Computed values

Task: estimate the HSE03 result for La2Rh4FeBi3 (space group P-4m2) (remark: not the ground state).
Answer: DOS within ~0.2 eV of EF 0.403 states/eV per atom, spin polarization P close to the Fermi level -26.48 % and maximum spin magnetic moment on a single atom 3.499 Bohr magnetons

Q: What does PBEsol give for Ti4WCu3 (space group P4/mmm) (-3% biaxial strain in the (100) plane)?
A: The DOS within ~0.2 eV of EF is 1.136 states/eV per atom, the spin polarization P close to the Fermi level is 1.39 %, the maximum spin magnetic moment on a single atom is 0.426 Bohr magnetons, the elastic strain energy is 12.44 meV atom⁻¹ and the mean in-plane stress (negative in compression) is -3.755 GPa.

Task: estimate the r2SCAN result for Nb5Ag3 (space group Cmm2) (on the lattice of W5Ag3).
Answer: DOS within ~0.2 eV of EF 0.740 states/eV per atom

Task: estimate the PBEsol+D3(BJ) result for cubic Cu₃AsSe₄ (space group P4̄3m).
Answer: DOS within ~0.2 eV of EF 0.466 states/eV per atom

Task: estimate the r2SCAN result for tetragonal Au₅NiBi (space group P4/mmm).
Answer: DOS within ~0.2 eV of EF 0.498 states/eV per atom

Q: What does mBEEF give for tetragonal Ti₃Ru₅ (space group P4/mmm)?
A: The DOS within ~0.2 eV of EF is 0.734 states/eV per atom.

Task: estimate the r2SCAN result for rhombohedral copper monoselenide (space group R3m).
Answer: DOS within ~0.2 eV of EF 0.775 states/eV per atom

Q: What does r2SCAN+SOC give for CaGa2Sb (space group P4/mmm)?
A: The DOS within ~0.2 eV of EF is 0.392 states/eV per atom.

Q: What does rSCAN give for hexagonal iron monoarsenide (space group P6₃/mmc) (remark: not the ground state)?
A: The DOS within ~0.2 eV of EF is 0.918 states/eV per atom, the Fermi velocity averaged over the Fermi surface is 2.872 10⁵ m/s, the spin polarization P close to the Fermi level is -42.43 % and the maximum spin magnetic moment on a single atom is 1.721 Bohr magnetons.
When FeAs (MnP type, Pnma) is measured, the ordered moment is 0.5 μB (for Fe, double helix magnetic order).

Q: What does PBEsol give for monoclinic Fe₃Ir₅CoNi (space group Pm)?
A: The DOS within ~0.2 eV of EF is 1.204 states/eV per atom, the spin polarization P close to the Fermi level is -2.90 % and the maximum spin magnetic moment on a single atom is 2.037 Bohr magnetons.

Q: What does PBEsol give for rhombohedral Nb₃CrC₃ (space group R3m)?
A: The DOS within ~0.2 eV of EF is 0.299 states/eV per atom.

Task: estimate the HSE12s result for Hf2In2C (space group R-3m) (-1.5% biaxial strain in the (0001) plane).
Answer: DOS within ~0.2 eV of EF 0.323 states/eV per atom

Q: What does PBEsol give for Rh2Ni3 (space group I4/mmm) (remark: doubtful)?
A: The DOS within ~0.2 eV of EF is 1.924 states/eV per atom.

Task: estimate the TM result for orthorhombic YNiAg (space group Pmma).
Answer: DOS within ~0.2 eV of EF 0.726 states/eV per atom

Task: estimate the r2SCAN+rVV10 result for SbBPAs (space group R3m).
Answer: DOS within ~0.2 eV of EF 0.217 states/eV per atom and Fermi velocity averaged over the Fermi surface 13.49 10⁵ m/s

Q: What does PBEsol give for trigonal Ir₂NiSi₂ (space group P3m1)?
A: The DOS within ~0.2 eV of EF is 0.700 states/eV per atom.

Q: What does HSE06 give for rhombohedral Sr₂PtLi (space group R3m)?
A: The DOS within ~0.2 eV of EF is 0.562 states/eV per atom.

Q: What does optPBE-vdW give for AuCuO2 (space group R-3m)?
A: The DOS within ~0.2 eV of EF is 0.517 states/eV per atom and the Fermi velocity averaged over the Fermi surface is 3.127 10⁵ m/s.

Task: estimate the HSE06 result for tetragonal Ca₂PdGa₃Al₄ (space group P4̄m2).
Answer: DOS within ~0.2 eV of EF 0.269 states/eV per atom, G_VRH 29.88 GPa, Young's modulus (Voigt–Reuss–Hill average) 78.32 GPa, elastic stiffness constant C11 97.88 GPa, elastic stiffness constant C12 49.67 GPa and elastic stiffness constant C13 49.46 GPa

Task: estimate the r2SCAN result for cubic WSi (space group P2₁3) (on the lattice of CrSi).
Answer: DOS within ~0.2 eV of EF 0.443 states/eV per atom

Task: estimate the vdW-DF-cx result for rhombohedral MgHf₂Pt₄Zn (space group R3̄m) (-1.2% uniaxial strain along [0001]).
Answer: DOS within ~0.2 eV of EF 0.482 states/eV per atom

Q: What does PBEsol+D3(BJ) give for hexagonal SrAu₃Al₂ (space group P6/mmm) (remark: doubtful)?
A: The DOS within ~0.2 eV of EF is 0.362 states/eV per atom.

Q: What does PBEsol give for Ta2Co2SiGe (space group Pm) (on the lattice of Ta2Pt2SiGe)?
A: The DOS within ~0.2 eV of EF is 0.805 states/eV per atom.

Q: What does LDA give for tetragonal V₂Cu₅Ni (space group P4̄m2)?
A: The DOS within ~0.2 eV of EF is 0.734 states/eV per atom.